1. an isolated pair of neutral Tc and Lu atoms, lowest electronic state found, head-on collision, by centre-of-mass energy: scalar-relativistic Hartree-Fock (remark: not checked against measurements) classical turning point at 3 eV 1.971 Å, classical turning point at 10 eV 1.674 Å, classical turning point at 30 eV 1.418 Å, classical turning point at 100 eV 1.154 Å, classical turning point at 300 eV 0.931 Å, classical turning point at 1000 eV 0.702 Å